{"formula": "Cs4Na2Y2O2F10(011) slab", "sg": "Fmmm", "xc": "r2SCAN+rVV10", "surface energy σ [J/m²]": 0.49}